PbHS (space group P21/c) | r2SCAN+rVV10 | first-neighbor distance r(H–H): 0.75 Å | nearest-neighbour Pb–S distance: 2.66 Å
KMnIn2Cl5 (space group Cmc21) | r2SCAN+U+rVV10 | nearest-neighbour Mn–Cl distance: 2.43 Å | nearest-neighbour In–Cl distance: 3.01 Å | nearest-neighbour K–Cl distance: 3.04 Å
SrSnN (space group P4/nmm) | r²SCAN | nearest-neighbour Sn–N distance: 2.05 Å | nearest-neighbour Sr–N distance: 2.50 Å
La6Ni2Al (space group Immm) | r²SCAN | nearest-neighbour La–Ni distance: 2.58 Å | nearest-neighbour Ni–Al distance: 2.87 Å | nearest-neighbour La–Al distance: 3.15 Å
Pd13In9 (space group C2/m) | r²SCAN | nearest-neighbour Pd–In distance: 2.68 Å
Sc3IrIn3Sn2 (space group P-62m) | r²SCAN | nearest-neighbour Ir–In distance: 2.76 Å | nearest-neighbour Sc–Ir distance: 2.81 Å | nearest-neighbour In–Sn distance: 2.86 Å
LaGeO3Cl (space group C2/m) | r²SCAN | nearest-neighbour Ge–O distance: 1.83 Å | nearest-neighbour La–O distance: 2.28 Å | nearest-neighbour La–Cl distance: 3.03 Å
WNi2Ir2 (space group C2/m) | r²SCAN | first-neighbor distance r(Ni–Ni): 2.56 Å | first-neighbor distance r(Ir–Ir): 2.59 Å | nearest-neighbour W–Ni distance: 2.59 Å
C12H18CuN4O4 (space group P21) | r2SCAN+rVV10 | nearest-neighbour N–Cu distance: 1.93 Å
Sr2Pt8Ge (space group Amm2) | r²SCAN | nearest-neighbour Pt–Ge distance: 2.34 Å | first-neighbor distance r(Pt–Pt): 2.65 Å | nearest-neighbour Sr–Pt distance: 3.10 Å
Sc5O5N (space group C2/m) | r²SCAN | nearest-neighbour Sc–O distance: 2.10 Å | nearest-neighbour Sc–N distance: 2.16 Å
Rb4TlLa3S8 (space group R-3m) | r2SCAN+rVV10 | nearest-neighbour Tl–S distance: 2.83 Å | nearest-neighbour La–S distance: 2.89 Å | nearest-neighbour Rb–S distance: 3.32 Å
Cu4SbP10 (space group R3m) | r²SCAN | first-neighbor distance r(P–P): 2.18 Å | nearest-neighbour Cu–P distance: 2.23 Å | nearest-neighbour Cu–Sb distance: 2.76 Å
La3BiNTe (space group P21/m) | r2SCAN+rVV10 | nearest-neighbour La–N distance: 2.24 Å | nearest-neighbour La–Te distance: 3.19 Å | nearest-neighbour La–Bi distance: 3.21 Å
Hf6CoGa2 (space group P-62m) | r²SCAN | nearest-neighbour Hf–Co distance: 2.54 Å | nearest-neighbour Hf–Ga distance: 2.88 Å
La4Zn3In (space group R-3m) | r²SCAN | nearest-neighbour La–Zn distance: 3.18 Å | nearest-neighbour La–In distance: 3.34 Å
Pd8InGa2 (space group Immm) | r²SCAN | nearest-neighbour Pd–Ga distance: 2.56 Å | first-neighbor distance r(Pd–Pd): 2.72 Å | nearest-neighbour Pd–In distance: 2.74 Å
Ba3LaInW2O12 (space group R3m) | r²SCAN | nearest-neighbour W–O distance: 1.85 Å | nearest-neighbour In–O distance: 2.13 Å | nearest-neighbour La–O distance: 2.52 Å | nearest-neighbour Ba–O distance: 2.77 Å
Li4AgAl (space group Immm) | r²SCAN | first-neighbor distance r(Li–Li): 2.62 Å | nearest-neighbour Ag–Al distance: 2.65 Å
ScHfRuRh (space group P4mm) | r²SCAN | nearest-neighbour Hf–Ru distance: 2.76 Å | nearest-neighbour Hf–Rh distance: 2.80 Å | nearest-neighbour Sc–Ru distance: 2.80 Å
Bi6HgO4(AsO4)4 (space group P-1) | r²SCAN | nearest-neighbour As–O distance: 1.69 Å | nearest-neighbour Bi–O distance: 2.10 Å | nearest-neighbour Hg–O distance: 2.20 Å
La2YCu (space group P4mm) | r²SCAN | nearest-neighbour Y–Cu distance: 2.99 Å | nearest-neighbour La–Cu distance: 3.22 Å | first-neighbor distance r(La–La): 3.63 Å
Zn2(TeO3)Br2 (space group Pccn) | r2SCAN+rVV10 | nearest-neighbour Te–O distance: 1.88 Å | nearest-neighbour Zn–O distance: 1.94 Å | nearest-neighbour Zn–Br distance: 2.35 Å
ScTi3Pd6 (space group P21/m) | r²SCAN | nearest-neighbour Ti–Pd distance: 2.68 Å | nearest-neighbour Sc–Pd distance: 2.72 Å